formula & case & functional & remark & result \\
\hline
amorphous oxide of In and Ga in the atomic ratio 1:2 & O atom (bonded to 2 In and 1 Ga at 1.81 to 2.15 Å), defect-free, quenched sample 6 & r2SCAN with semicore states & such values missed their lab check; a learned potential made the glass & C_Q (e²qQ/h) of ¹⁷O -4.06 MHz \\
amorphous oxide of In and Ga in the atomic ratio 2:1 & O atom (bonded to 2 In and 1 Ga at 1.90 to 2.18 Å), defect-free, quenched sample 3 & r2SCAN with semicore states & such values missed their lab check; a learned potential made the glass & C_Q (e²qQ/h) of ¹⁷O 3.58 MHz \\
amorphous oxide with a metal composition of In:Ga:Zn = 1:4:1 & O atom (bonded to 1 In and 2 Ga; 3.07 Å from the defect) at interstitial H (charge -1; as a hydroxyl; nearest metals Zn at 2.4 Å, Ga at 2.5 Å, In at 2.6 Å, Zn at 2.7 Å and Zn at 2.7 Å) & HSE06 on r2SCAN geometries & such values missed their lab check; a learned potential made the glass; it may ionize in a larger cell; metals trap two of the electrons, and in HSE06 such forms are almost never as stable as charge +1 & C_Q (e²qQ/h) of ¹⁷O 5.83 MHz \\
amorphous oxide with a metal composition of In:Ga:Zn = 2:1:3 & O atom (bonded to 2 In and 1 Zn; 3.28 Å from the defect) at interstitial H (charge +1; as a hydroxyl; nearest metals In at 2.6 Å, Ga at 2.6 Å, In at 2.7 Å, In at 3.1 Å and In at 3.2 Å) & LAK on r2SCAN geometries & such values missed their lab check; a learned potential made the glass; includes a lasting rearrangement of the glass & C_Q (e²qQ/h) of ¹⁷O 4.44 MHz \\
amorphous oxide with a metal composition of In:Ga:Zn = 3:2:1 & O atom (bonded to 2 In and 2 Zn; to 3 In and 1 Zn without the defect; 2.80 Å from the defect) at interstitial H (charge -1; as a hydroxyl; nearest metals Ga at 2.3 Å, Zn at 2.6 Å, In at 2.7 Å, Ga at 2.7 Å and Ga at 3.0 Å) & r²SCAN & such values missed their lab check; a learned potential made the glass; it may ionize in a larger cell; metals trap two of the electrons, and in HSE06 such forms are almost never as stable as charge +1 & C_Q (e²qQ/h) of ¹⁷O 2.76 MHz; η$_{Q}$ 0.45 \\
amorphous oxide of Ga and Zn in the atomic ratio 2:1 & O atom (bonded to 3 Ga at 1.80 to 2.00 Å), defect-free, quenched sample 5 & r2SCAN with semicore states & such values missed their lab check; a learned potential made the glass & C_Q (e²qQ/h) of ¹⁷O 5.10 MHz \\
amorphous Ga-Zn oxide (Ga:Zn = 5:1) & O atom (bonded to 2 Ga at 1.79 to 1.81 Å), defect-free, quenched sample 3 & LAK on r2SCAN geometries & such values missed their lab check; a learned potential made the glass & C_Q (e²qQ/h) of ¹⁷O -5.26 MHz \\
amorphous oxide of In and Ga in the atomic ratio 1:1 & O atom (bonded to 2 In and 1 Ga; 3.77 Å from the defect) at interstitial H (charge -1; as H on metal; nearest metals Ga at 1.5 Å, Ga at 1.7 Å, Ga at 2.9 Å, In at 3.0 Å and In at 3.3 Å) & HSE06 on r2SCAN geometries & such values missed their lab check; a learned potential made the glass; usually not the lowest form at this charge & C_Q (e²qQ/h) of ¹⁷O 6.78 MHz \\
amorphous Ga2O3 & O atom (bonded to 3 Ga; 2.84 Å from the defect) at an O vacancy holding two H (charge +2; as one H on metal and a hydroxyl; the missing O was bonded to 3 Ga; nearest metals Ga at 1.7 Å, Ga at 2.1 Å, Ga at 2.9 Å, Ga at 3.3 Å and Ga at 3.4 Å) & r²SCAN & such values missed their lab check; a learned potential made the glass & C_Q (e²qQ/h) of ¹⁷O 6.56 MHz; η$_{Q}$ 0.17 \\
amorphous oxide of In and Zn in the atomic ratio 2:1 & O atom (bonded to 3 In and 1 Zn; 3.05 Å from the defect) at an O vacancy holding one H (charge -1; as H on metal; the missing O was bonded to 4 In; nearest metals In at 2.0 Å, In at 2.2 Å, In at 2.3 Å, In at 2.6 Å and Zn at 3.5 Å) & LAK on r2SCAN geometries & such values missed their lab check; a learned potential made the glass; it may ionize in a larger cell; metals trap two of the electrons, and in HSE06 such forms are almost never as stable as charge +1; the sign means little, as η is near 1 & C_Q (e²qQ/h) of ¹⁷O 1.57 MHz \\